DFT results

With r²SCAN+rVV10, we obtain for the reaction O-H* + Co(acac)2 → O-Co(acac)* + Hacac (first ligand exchange) on α-cristobalite SiO₂(101) with 4.9 single Si-OH groups per nm² (1.63 nm² cell) (remark: not checked against measurements) a desorption energy of the gaseous product of 1.17 eV.